Calculated properties

SnSi₂O₆ [C2/c] ((100) in-plane biaxial strain of -1%) was studied in PBEsol, where its calculated smallest direct gap equals 3.305 eV.
Within HSE06@PBE, YNbO4 [Cmmm] (at 3 GPa) is found to have a calculated smallest direct gap of 4.506 eV. When YNbO4 (C2/c) at ambient pressure is measured, the optical gap is 4.3 eV (luminescence excitation spectrum).
Within PET-MAD-S 1.6 (machine-learned potential), AuSn2 [Fm-3m] (on the lattice of AuAl2) (remark: without LO-TO splitting) is found to have a top optical phonon of 202 cm-1.
Within MACE-MPA-0 (machine-learned potential), V₂AgLiCs₄O₈ [Cm] is found to have a volume of 21 Å³/atom.